DFT results

According to r2SCAN+rVV10, RbAgAl2Cl8 (P-3) has a per-atom electron population of the occupied Rb(4p) states of 6.0, a Rb 4p-band center vs. VBM (occupied states) of -9.52 eV, a per-atom electron population of the occupied Ag(4d) states of 9.9, an Ag 4d-band center vs. VBM (occupied states) of -1.33 eV, a per-atom electron population of the occupied Al(3p) states of 1.5 and a per-atom electron population of the occupied Cl(3p) states of 5.5.
At the r2SCAN meta-GGA level, Fe2Ni9Al (P4/mmm) shows a per-atom electron population of the occupied Fe(3d) states of 6.6, a Fe 3d-band center vs. EF (occupied states) of -3.76 eV, a per-atom electron population of the occupied Ni(3d) states of 8.8, a Ni 3d-band center vs. EF (occupied states) of -2.37 eV, a per-atom electron population of the occupied Al(3p) states of 2.5 and an Al 3p-band center vs. EF (occupied states) of -4.39 eV.
According to r2SCAN meta-GGA, Y3Ag4Si4 (Immm) has a single-crystal elastic constant C11 of 184 GPa, a single-crystal elastic constant C12 of 70.6 GPa, a single-crystal elastic constant C13 of 52.3 GPa, a single-crystal elastic constant C22 of 169 GPa, a single-crystal elastic constant C23 of 61.0 GPa and a single-crystal elastic constant C33 of 195 GPa.
According to r2SCAN meta-GGA, Zr2BS (R-3m) has a volume per atom of 16.5 A^3/atom.
According to r2SCAN meta-GGA, YCo9Zn2 (P4/mbm) has an E_form of -0.05 eV/atom.
According to r2SCAN meta-GGA, Cs2KRuO4 (I-4) has an average on-site plus induced spin moment μs per Ru of 1 μ_B.
According to r2SCAN+rVV10, Rb2Pt3USe6 (Fmmm) has an average Rb Bader charge of 0.83 e, an average Pt Bader charge of -0.08 e, an average U Bader charge of 1.96 e and an average Se Bader charge of -0.56 e.
According to r2SCAN+rVV10, Cr2S2IBr (Pmm2) has a hole eff. mass (in-plane) of 0.97 m_0, a hole DOS mass mdh of 1.2 m_0, a Nv at 300 K of 3.2e+19 cm^-3, a VB1–VB2 splitting in the spin channel of the VBM of 0.06 eV and an energy spacing ΔE between the α- and β-spin valence-band tops of 0.15 eV.
At the r2SCAN+rVV10 level, Cs2RbAu3Sb2 (R-3m) shows an average Cs Bader charge of 0.72 e, an average Rb Bader charge of 0.81 e, an average Au Bader charge of -0.54 e and an average Sb Bader charge of -0.32 e.
At the r2SCAN shifted to the HSE06 gap level, E-type Ho2Si2O7 (Pnma) (remark: 4f levels left out) shows a direct-transition absorption onset at α = 1 × 10⁴ cm⁻¹ of 7.58 eV, a calculated absorption threshold measured from the band-gap energy of 0.64 eV, a direct-transition absorption onset at α = 10 × 10⁴ cm⁻¹ of 8.22 eV, a direct-transition absorption coefficient α(589 nm) of 0.00 per μm and a photovoltaic efficiency limit of a 0.5 μm film from direct optical transitions of 0.0 %.
According to r2SCAN+rVV10, KSbSeS (P-1) has a magnitude of CQ(Sb) of 303 MHz, a maximum antimony nuclear quadrupole resonance (NQR) frequency of 83.4 MHz, a principal EFG component Vzz at the Se site of 27.7 ×10²¹ V/m², a ηQ(Se) of 0.88, a principal EFG component Vzz at the S site of 12.3 ×10²¹ V/m² and a ηQ(S) of 0.82.
At the r2SCAN meta-GGA level, LaCu2Ga2 (P4/nmm) shows an imaginary dielectric function ε2 (interband only) at 3 eV of 8.0 and an imaginary dielectric function ε2 (interband only) at 5 eV of 8.3.